DFT results

| compound | symmetry | system | theory | remark | result |
|---|---|---|---|---|---|
| OH-terminated amorphous SiO2 (4.1 OH nm⁻²) | - | (cyclopentadienyl)trimethoxohafnium adsorbed on a full inhibitor layer of (dimethylamino)trimethylsilane (bound by SiMe3(NMe2) + H* → SiC3H9* + C2H7N; 2.8 per nm²), less one molecule per cell,, lateral cell area 1.45 nm², under 10 Pa of gas | transition-state theory on HSE06-D3(BJ)//r²SCAN+rVV10 | not checked against measurements; one patch of a glass that a learned potential made; the slab has a lower form; with estimated vibrations | log10 of the equilibrium fractional coverage by the intact molecule at 250 °C, ignoring reactions -7.9 |
| elemental silicon (Si) | Fd-3m | interstitial Cl at the 90° Shockley partial, Burgers vector 1/6⟨112⟩, line along ⟨110⟩, glide plane (111), core structure: glide set, with the double-period reconstruction, one defect per 15.4 Å of line | HSE06 on r²SCAN geometries | not checked against measurements | stable q (core site, E_F − E_V = E_g/2) 1 e; lowest-formation-energy charge state in the bulk crystal, E_F at midgap 1 e; Fermi level above the bulk VBM at which the defect at the core changes between charge states +1 and -1 0.86 eV; charge transition level ε(+1/0) in the bulk, relative to the VBM 1.10 eV |